Computed values

| Formula | Case | Theory | Remark | Standard deviation of the full EPR spectrum due to In, Ga and H hyperfine splittings [mT] | Second-moment width √M2 of the full In, Ga and H ESR hyperfine envelope omitting the nucleus with the largest share of M2 [mT] | Spin participation number divided by the number of atoms in the cell (N ≈ 170) |
|---|---|---|---|---|---|---|
| low-density non-crystalline InGaZnO4 (mass density 5.53 g/cm³) | O vacancy (charge +1; the missing O was bonded to 2 Ga and 2 Zn; nearest metals Zn at 1.8 Å, Ga at 2.1 Å, Ga at 2.4 Å, Zn at 2.6 Å and Ga at 3.1 Å) | DFT (r2SCAN) | not checked against measurements; a learned potential made the glass; this form is never the stable one in HSE06 | 54.9 | 2.6 | 0.042 |